Simulation summary

Formula & Symmetry & System & Method & Remark & Result \\
\hline
RhAl & Pm-3m & free-standing 5.05 nm thick (110) film, 24 atomic layers & PBEsol + non-self-consistent spin-orbit coupling on rescaled r2SCAN geometries & - & density of states at the Fermi level 0.250 states/(eV atom) \\
gas-phase dissociation BPhCl2 → BCl2 + Ph & - & - & CCSD(T)//ωB97X-D3(BJ) & not checked against measurements & bond dissociation energy at 0 K 5.12 eV \\
(2×1)-reconstructed Si(100) surface with one Si–OH and one Si–H per dimer, all Si–OH on the same side of the row & - & surface O atom (bonded to H and Si, and to Sn of the adsorbate; donating an H bond to O; level with the adsorbate-free surface's top heavy atom) beside intact adsorbed SnCl4, coverage 0.85 per nm² & r2SCAN ΔSCF on r2SCAN+rVV10 geometries & its lab check passed, but had no case like this; the surface is metastable, as it has a lower form; at best metastable, as a reacted form is lower & core-level O 1s binding energy (from the vacuum level of the adsorbate-free surface, calibrated to one measured line) 537.21 eV \\
Ba-doped monoclinic Hf$_{0.75}$Zr$_{0.25}$O$_2$ (P21/c) with Ba on 6.25% of cation sites and charge-compensating vacancies on 3.12% of O sites & - & stress-free, one quasi-random Hf23Zr7Ba2O62 cell & r2SCAN+rVV10 & - & effective coordination number of O 3.3; mean bond length of O 2.128 Å \\
N adsorbed on free-standing monolayer 1T-ZrS$_2$ & - & - & rev-vdW-DF2 & the same atoms are lower as another defect; not checked against measurements & formation energy when neutral (from N2 gas) 2.83 eV \\
La substituting for Zr in a stack of amorphous ZrO$_2$ sandwiched between TiN(001) electrodes, with 5.2 nm⁻² of excess O & - & 2.7 Å from the electrode's outer plane at interface 1, at a site bonded to 1 N + 6 O, 8.6×10¹³ per cm² & LAK & one site in one model; only its sign was checked against measurements & shift of the electron barrier (positive if the effective work function rises) 0.08 eV \\
monoclinic zirconium(IV) oxide & P2$_1$/c & Ge–Al defect pair (Ge$_\text{Zr}$–Al$_\text{Zr}$), charge 0, spin 1/2, about C1 symmetry, nucleus: Ge with 4 O at 1.80 to 1.83 Å, part of the defect, 2.7 Å from the atom with the most spin & r2SCAN on HSE06 geometries & a lower, rearranged state exists; the isotropic part lacks core polarization & isotropic ⁷³Ge hyperfine coupling a 4.12 MHz; axial ⁷³Ge hyperfine coupling b (A∥ = a + 2b) 0.16 MHz \\
polar o-Hf$_{0.5}$Zr$_{0.5}$O$_2$ co-doped on the cation sublattice with Sr (3.12%) and W (3.12%) & - & stress-free, one quasi-random Hf15Zr15SrWO64 cell, single domain, axis 1 the long one and 3 along the polarization as counted from fluorite & GGA-PBEsol & not checked against measurements & elastic constant C11 335 GPa; elastic constant C22 369 GPa; elastic constant C33 354 GPa; elastic constant C23 124 GPa; elastic constant C13 103 GPa; elastic constant C12 134 GPa \\
adsorbed SiH$_2$Cl$_2$ on the Si-terminated (111) surface of C54-phase TiSi$_2$ at a CH$_3$CH(CH$_3$)O precoverage of 4.4 nm⁻² & - & 1.36 nm² cell & rev-vdW-DF2 & this method missed its lab check on clean surfaces; the surface itself rearranges; the layer rearranges into a lower form than its reference; an adsorbed state may be short-lived; the search may have missed a lower arrangement of the layer & adsorption energy (negative if bound) -0.25 eV \\
non-crystalline In–Ga–Zn oxide with [In]:[Ga]:[Zn] = 1:4:1 & - & O atom (bonded to 1 In, 1 Ga and 1 Zn; 2.67 Å from the defect) at an O vacancy holding one H (charge -1; as H on metal; the missing O was bonded to 3 Ga; nearest metals Ga at 1.6 Å, Ga at 1.7 Å, Ga at 2.1 Å, Ga at 3.4 Å and Ga at 3.5 Å) & r²SCAN & not checked against measurements; a learned potential made the glass; metals trap two of the electrons, and in HSE06 such forms are almost never as stable as charge +1; without the cell's charged background, about 0.2 eV higher per unit of positive charge; with the core hole its sign may differ & initial-state O 1s binding-energy shift (relative to its element's mean in the defect-free film) -0.68 eV; initial-state O 1s binding-energy shift (relative to the same atom without the defect) -0.14 eV \\
solution-phase equilibrium C$_6$H$_{18}$N$_4$ + [Co(H$_2$O)$_6$]²⁺ ⇌ [Co(C$_6$H$_{18}$N$_4$)(H$_2$O)$_2$]²⁺ + 4 H$_2$O (solvent: water) & - & ligand, in any protonation state: triethylenetetramine & PBE0-D3(BJ)/SMD//B3LYP-D4 with 12 explicit outer waters & the same calculation in ωB97M-V/SMD missed its lab check; the method's mean absolute error on like measurements is 3.3 log units & log10 of the binding constant at 25 °C 21.1 \\
O interstitial in low-density amorphous InGaZnO$_4$ (5.53 g/cm³) & - & at a site where it rests at charge 0 as a peroxide ion, with O bonded to Zn at 1.89 Å, In at 2.10 Å, and O bonded to Ga at 1.88 Å, Zn at 2.13 Å, Fermi level at the conduction band minimum, against ½O2 & HSE & a learned potential made the glass; not checked against measurements, and a related check on crystals missed; one site in one model & formation energy (charge -2) -1.05 eV \\
non-crystalline In–Ga–Zn oxide with [In]:[Ga]:[Zn] = 2:1:1 & - & O atom (neighbours In at 2.07 Å (which has 5 O), In at 2.23 Å (6 O), In at 2.27 Å (6 O), In at 2.39 Å (5 O); 2.26 Å from the defect) at an O vacancy (charge +2; the missing O was bonded to 3 In and 1 Ga; nearest metals In at 2.2 Å, In at 2.3 Å, Ga at 2.4 Å, In at 2.5 Å and In at 3.3 Å) & LAK with a full core hole on r2SCAN geometries & such values missed their lab check; a learned potential made the glass & shift of the onset of the O K-edge absorption (relative to the same atom without the defect) 0.13 eV; shift of the centroid of the O K-edge absorption (relative to the same atom without the defect) -0.49 eV \\
CH$_3$CH$_2$I(ad) → CH$_3$CHI(ad) + H(ad) on Cp/Mo(110) (Cp precoverage 2.3 × 10¹⁴ cm⁻²) & - & 1.75 nm² cell & harmonic transition-state theory on r2SCAN+rVV10//rev-vdW-DF2 & the same calculation in rev-vdW-DF2 missed its lab check on clean surfaces' barriers; any barrier to entering the layer is left out; only an estimate, as no saddle converged; may be too fast, as any rise to the separated fragments isn't counted; a reactant or product has no intact minimum; further bonds break past the saddle & log10 of the reaction probability per collision from the gas (300 °C, if the layer doesn't block it) 0.0 \\
F on O's site in amorphous In-Zn oxide (In:Zn = 1:3) & - & mean over sites & HISS & a learned potential made the glass; not checked against measurements; the sites that gave a value needn't be typical; some of the neutral vacancies are shallow in r2SCAN, and may ionise in a larger cell & Fermi level, counted upwards from the conduction band minimum, at which the ion takes two electrons and parts into a neutral O vacancy and a distant ion (charge +1) 0.61 eV \\
a single Cu adatom at a B step (with a triangular microfacet), with Sb in every second site of its edge, of Cu(111) & - & - & RPBE & the same calculation in r2SCAN+rVV10 missed its lab check on barriers; the adatom is metastable, as it's lower once it enters or rearranges the surface; it may sink or react before it hops; the added element's arrangement is assumed & barrier for descending the step by a hop, from its upper edge 0.783 eV; Ehrlich-Schwoebel barrier by a hop (descent saddle less terrace saddle) 0.699 eV \\
HfAl$_3$ & I4/mmm & D022 structure & PBEsol + non-self-consistent spin-orbit coupling on rescaled r2SCAN geometries & not checked against measurements & bulk ballistic conductance per area at 300 K (along [100]) 0.514 ×10¹⁵ S/m² \\
acac dissociation from adsorbed Al(acac)Cl2 to AlCl2* + acac* on Al-terminated NiAl(100) & - & acac: acetylacetonate & rev-vdW-DF2 & this method puts whole depositions too far uphill; an adsorbate has partly split & reaction energy (each species adsorbed separately) 0.47 eV \\
first transition structure for hydrolytic scission of the Si-O bond of Si(OH)F$_2$-OSiH$_3$, a molecular model of SiO$_2$, in water & - & 2 further explicit waters, in pure water, associative path; at this point: Si-O forms and H transfer & ωB97M-V/SMD//B3LYP-D4 & - & Si-O Wiberg bond order (bond to the leaving group) 0.72; intrinsic atomic orbital charge on the central Si 2.01 e; intrinsic atomic orbital charge on the leaving O -1.02 e; Si-O Wiberg bond order (forming bond) 0.27 \\
amorphous In-Ga oxide (In:Ga = 2:1) & - & In atom (bonded to 7 O; to 6 O without the defect; 3.25 Å from the defect) at interstitial H (charge -1; as a hydroxyl; nearest metals Ga at 2.6 Å, In at 2.7 Å, In at 2.7 Å, In at 2.8 Å and Ga at 3.0 Å) & r²SCAN & such values missed their lab check, which had only other elements; a learned potential made the glass; it may ionize in a larger cell; metals trap two of the electrons, and in HSE06 such forms are almost never as stable as charge +1 & quadrupole coupling C_Q of ¹¹⁵In -222 MHz; field-gradient asymmetry η 0.46 \\
α-cristobalite SiO2(101) with 4.9 single silanols per nm² & - & band of the Si-O stretch of OH bonded to Si (mixed with the bend of OH bonded to Si; motion of the slab's own bonds; the higher in wavenumber of 2 such; one mode per cell) at the reacting site before the step O-HfCl2(OH)* + H2O → O-HfCl(OH)2* + HCl (earlier: HfCl4 binds at O-H and loses Cl as HCl, then H2O replaces the grafted group's Cl with OH, releasing HCl), 1.6 nm² cell & rev-vdW-DF2 & not checked against measurements & infrared intensity (per cell, field normal to the surface) 0.5 km/mol \\
4H-carborundum & - & substitutional vanadium impurity at the Si site paired with a substitutional B impurity at the Si site, in its lowest form at each charge & HSE & not checked against measurements & relaxation volume (charge 0) -4.8 Å³; slope of the formation energy with tensile biaxial strain in the (001) plane (charge 0) 110 meV/%; slope of the formation energy with tensile strain under uniaxial stress along [100] (charge 0, minimum over orientations) 37 meV/%; slope of the formation energy with tensile strain under uniaxial stress along [100] (charge 0, maximum over orientations) 47 meV/% \\
GaN (P63mc) with Hf on 1.39% of the Ga sites (6.1×10²⁰ cm⁻³) & - & periodic array of neutral dopants, at the undoped r2SCAN lattice, no spin-orbit coupling & r²SCAN & the same calculation in HSE06 missed its lab check & optical effective mass along c (undoped host with as many electrons in rigid bands) 0.343 m_e; optical effective mass perpendicular to c (undoped host with as many electrons in rigid bands) 0.386 m_e \\
non-crystalline In–Ga–Zn oxide with [In]:[Ga]:[Zn] = 2:3:1 & - & In atom (neighbours O at 2.12, 2.13 and 2.20 Å; H at 1.93 Å; nearest metal Ga at 2.85 Å; 1.93 Å from the defect) at an O vacancy holding one H (charge 0; as H on metal; the missing O was bonded to 2 In, 1 Ga and 1 Zn; nearest metals In at 2.0 Å, Zn at 2.2 Å, Ga at 2.4 Å, In at 2.9 Å and Ga at 3.5 Å) & r²SCAN & a learned potential made the glass; it may ionize in a larger cell; this form is never the stable one in HSE06 & net s spin on the atom (in its PAW sphere) 0.024 electrons; net p spin on the atom (in its PAW sphere) 0.050 electrons; net d spin on the atom (in its PAW sphere) 0.016 electrons \\
Ga dangling bond back-bonded to three N atoms near the Al$_2$SiO$_5$/GaN(0001) interface & - & 0.9 Å into the GaN from interface 1, the Ga face, (0001), of GaN against Al2SiO5, total charge 0, reaction: among the atoms of Ga• + H2, a step that breaks H-H and forms Ga-H & LC-ωPBE + transition-state theory with a kT/h prefactor & one path at one site in one model; a more direct path may be much lower; not checked against measurements & log10 of the zero-point-corrected forward rate per second (at 125 °C) 8.5; log10 of the zero-point-corrected forward rate per second (at 400 °C) 10.5 \\
Aurivillius-phase SrBi2Ta2O9 & Cmc21 & Cr on Bi's site & HSE & - & distance from the Cr atom to its nearest neighbour, O (charge +3) 1.54 Å; displacement of the Cr atom from the lattice site (charge +3) 0.94 Å; distance from the Cr atom to its nearest neighbour, O (charge 0) 1.85 Å; displacement of the Cr atom from the lattice site (charge 0) 0.48 Å; distance from the Cr atom to its nearest neighbour, O (charge -1) 1.99 Å; displacement of the Cr atom from the lattice site (charge -1) 0.94 Å \\
Al(N(CH3)2) adsorbed on Al/Co-terminated CoAl(110) precovered with 14.3 Al per nm² & - & 0.91 nm² cell & RPBE//rev-vdW-DF2 & the same calculation in rev-vdW-DF2 missed its lab check on clean surfaces & formation energy (against Al(s), CH4(g), NH3(g) and H2(g)) 1.47 eV; change in adsorption energy from the clean surface (positive if weaker) 0.66 eV \\
TiO$_2$ in the rutile structure with Ti partially replaced by Y and W (2 and 1, respectively, in 16 formula units) & - & lowest arrangement found, stress-free, space group P1, the ideal rutile cell's axes a ≤ b, single domain at 0 K and fixed strain & GGA-PBEsol & the same calculation in r2SCAN+rVV10 missed its lab check; the rutile cell can't hold a distortion that may lower it; the cell is polar, so this may be a frozen ferroelectric's response; undoped rutile TiO2 comes out much too soft & mean static permittivity 145; static permittivity along a 140; static permittivity along b 153; static permittivity along c 141 \\
single oxygen adatom on a bare RuO$_2$(110) surface & - & - & transition-state theory on rev-vdW-DF2 & the same calculation in r2SCAN+rVV10 missed its lab check on barriers & rate per path of hopping in the easiest direction (25 °C) 2.9e-07 s⁻¹; rate per path of hopping in the easiest direction (100 °C) 0.0021 s⁻¹; rate per path of hopping in the easiest direction (250 °C) 53 s⁻¹; rate per path of hopping in the easiest direction (400 °C) 15000 s⁻¹ \\
gas-phase ion-pair formation e⁻ + TeMePh → TeMe⁻ + Ph⁺ + e⁻ & - & - & B2GP-PLYP-D3(BJ)//ωB97X-D3(BJ) & not checked against measurements & thermochemical threshold energy at 0 K 9.30 eV \\
gaseous GeMe(OH)3 & - & name: trihydroxy(methyl)germane & binary-encounter-Bethe (BEB) theory on G0W0 levels//ωB97X-D3(BJ) & not checked against measurements & electron-impact ionization rate coefficient (Maxwellian electrons, kT = 2 eV) 1.3e-16 m³/s; electron-impact ionization rate coefficient (Maxwellian electrons, kT = 3 eV) 1.5e-15 m³/s; electron-impact ionization rate coefficient (Maxwellian electrons, kT = 5 eV) 1.2e-14 m³/s; electron-impact ionization rate coefficient (Maxwellian electrons, kT = 10 eV) 7.1e-14 m³/s \\
monoclinic hafnium(IV) oxide & - & Zr–Nb defect pair (Zr$_\text{Hf}$–Nb$_\text{Hf}$), charge -1, spin 1, about C1 symmetry, nucleus: Hf with 7 O at 2.06 to 2.25 Å, 3.39 Å from the atom with the most spin & DD-PBE0 on HSE06 geometries & hardly checked against measurements for such a metal; the isotropic part lacks core polarization & isotropic ¹⁷⁷Hf hyperfine coupling a 6.31 MHz; axial ¹⁷⁷Hf hyperfine coupling b (A∥ = a + 2b) -0.16 MHz \\